First-principles data

At the optB88-vdW level, a neutral missing selenium atom (VSe) (site 4 of 5) in NbW3S3Se5 (space group Pm, no. 6) (24 atoms per supercell, pure elements as reference) (remark: doubtful: it includes the strain energy of another functional's geometry) shows a defect formation enthalpy ΔHf of 2.50 eV.

At the hybrid DFT (HSE06) level, neutral antisite aluminum on the nitrogen sublattice (AlN) (site 1 of 2) in Ti5Al2N3 (titanium aluminum nitride) (space group R-3m, no. 166) (40 atoms per supercell, pure elements as reference) (remark: doubtful: it includes the strain energy of another functional's geometry) shows a defect formation enthalpy ΔHf of 8.69 eV.

According to PET-OMat-S (machine-learned potential), a neutral missing germanium atom (VGe) in HfCoGe (hafnium cobalt germanide) (space group P4/nmm, no. 129) (24 atoms per supercell, pure elements as reference) has a defect formation enthalpy ΔHf of 3.23 eV.

At the MS-PBEl level, a neutral missing carbon atom (VC) (next to 3 Nb and 3 Ta) in ordered Ta1.25Nb0.75C (space group Cm, no. 8) (36 atoms per supercell, pure elements as reference) (remark: doubtful: it includes the strain energy of another functional's geometry) shows a defect formation enthalpy ΔHf of 2.97 eV.

At the hybrid DFT (HSE06) level, a neutral missing yttrium atom (VY) (next to 5 Se and 1 Si) in Y5SiSe4 (space group I4/m, no. 87) (30 atoms per supercell, pure elements as reference) (remark: doubtful: it includes the strain energy of another functional's geometry) shows a defect formation enthalpy ΔHf of 1.73 eV.

At the DFT (LDA) level, a neutral hydrogen interstitial (H_{i}) in AgHg2InSe4 (silver mercury indium selenide) (space group I-42m, no. 121) (32 atoms per supercell, pure elements as reference) (remark: doubtful: it includes the strain energy of another functional's geometry) shows a defect formation enthalpy ΔHf of 0.76 eV.

At the PET-OMat-S+D3(BJ) (machine-learned potential) level, neutral interstitial nitrogen (N_{i}) in Y2Sc2GaN5 (yttrium scandium gallium nitride) (space group R3m, no. 160) (30 atoms per supercell, pure elements as reference) shows a defect formation enthalpy ΔHf of 2.12 eV.

According to vdW-DF-cx, a neutral O vacancy in SrCu3O4 (space group Pm-3n) (32-atom cell, from the pure elements) (remark: doubtful: it includes the strain energy of another functional's geometry) has a defect formation enthalpy ΔHf of 2.26 eV.

According to PET-OMAD-S (machine-learned potential), a neutral boron interstitial (B_{i}) in Zr-Ru-Zn compound Zr3RuZn2 (space group P-3m1, no. 164) (36 atoms per supercell, pure elements as reference) has a defect formation enthalpy ΔHf of 0.13 eV.

At the DFT (r2SCAN) level, neutral antisite copper on the nickel sublattice (CuNi) in Ni-Cu compound NiCu5 (space group Amm2, no. 38) (Ni-rich limit, 36-atom supercell) shows a defect formation enthalpy ΔHf of -0.18 eV.

According to hybrid DFT (HSE06), a neutral Cu interstitial in RbIrPoO6 (space group P312) (27-atom cell, from the pure elements) (remark: doubtful: it includes the strain energy of another functional's geometry) has a defect formation enthalpy ΔHf of 0.92 eV.

At the DFT (LDA) level, neutral antisite copper on the tellurium sublattice (CuTe) (next to 2 Co and 2 Cu) in Co3Cu3Te8 (cobalt copper telluride) (space group R-3m, no. 166) (28 atoms per supercell, pure elements as reference) (remark: doubtful: it includes the strain energy of another functional's geometry) shows a defect formation enthalpy ΔHf of 2.32 eV.

According to hybrid DFT (HSE06), a neutral missing platinum atom (VPt) (site 2 of 3) in Sr2CaPt7Si2 (strontium calcium platinum silicide) (space group C2/m, no. 12) (36 atoms per supercell, pure elements as reference) (remark: doubtful: it includes the strain energy of another functional's geometry) has a defect formation enthalpy ΔHf of 2.43 eV.

According to hybrid DFT (HSE06), a neutral missing barium atom (VBa) (7-fold site) in Ba-Mg-Ag compound Ba3MgAg3 (space group P-1, no. 2) (28 atoms per supercell, pure elements as reference) (remark: doubtful: it includes the strain energy of another functional's geometry) has a defect formation enthalpy ΔHf of 1.56 eV.

At the DFT (LDA) level, a neutral Si vacancy (6-fold site) in HfIr6Si4 (space group P-6m2) (33-atom cell, from the pure elements) (remark: doubtful: it includes the strain energy of another functional's geometry) shows a defect formation enthalpy ΔHf of 3.70 eV.

According to SOGGA, a neutral Fr vacancy in Fr2HCl (space group R-3m) (28-atom cell, from the pure elements) (remark: doubtful: it includes the strain energy of another functional's geometry) has a defect formation enthalpy ΔHf of 2.80 eV.

At the DFT (r2SCAN) level, a neutral missing cesium atom (VCs) (10-fold site) in Cs3CdCl5 (cesium cadmium chloride) (space group I4/mcm, no. 140) (36 atoms per supercell, pure elements as reference) shows a defect formation enthalpy ΔHf of 5.70 eV.

According to vdW-DF3-opt2, a neutral Cl vacancy in ScHCl (space group R-3m) (24-atom cell, from the pure elements) (remark: doubtful: it includes the strain energy of another functional's geometry) has a defect formation enthalpy ΔHf of 4.44 eV.

According to r²SCAN+rVV10, a neutral missing tungsten atom (VW) (site 3 of 3) in TaW3Se7Te (space group P3m1, no. 156) (48 atoms per supercell, pure elements as reference) has a defect formation enthalpy ΔHf of 4.96 eV.

According to SevenNet-l3i5 (machine-learned potential), a neutral missing sulfur atom (VS) in MgB2S4 (space group I4/m, no. 87) (56 atoms per supercell, pure elements as reference) has a defect formation enthalpy ΔHf of 2.88 eV.

At the optB88-vdW level, a neutral missing selenium atom (VSe) (site 2 of 2) in Pb6S2Se3Te (space group P-3m1, no. 164) (36 atoms per supercell, pure elements as reference) shows a defect formation enthalpy ΔHf of 2.34 eV.

At the DFT-PBEsol level, neutral antisite strontium on the tin sublattice (SrSn) (5-fold site) in Sr-Au-Ag-Sn compound Sr2Au4AgSn3 (space group P-4m2, no. 115) (30 atoms per supercell, pure elements as reference) shows a defect formation enthalpy ΔHf of 0.67 eV.

According to DFT-PBEsol, a neutral missing cobalt atom (VCo) in Sr2CoAuN (strontium cobalt gold nitride) (space group P4/mmm, no. 123) (30 atoms per supercell, pure elements as reference) has a defect formation enthalpy ΔHf of 2.09 eV.

At the r²SCAN+rVV10 level, a neutral missing nickel atom (VNi) in Pd3NiS4 (palladium nickel sulfide) (space group P4_2/m, no. 84) (32 atoms per supercell, pure elements as reference) shows a defect formation enthalpy ΔHf of 2.69 eV.